Simulation summary

A surface Ru atom (bonded to 9 Ru, and to F of the adsorbate; 1.2 Å below the adsorbate-free surface's top heavy atom) beside intact adsorbed CH2F2 on Ru(0001), with a quarter layer of O in hcp hollows (2×2) (coverage 0.99 per nm²) was studied in r2SCAN+rVV10, where its minimum bond distance r_min(Ru–Ru) equals 2.56 Å, its longest Ru-Ru bond distance equals 2.71 Å and its r(Ru_surf–F_ads) equals 2.38 Å.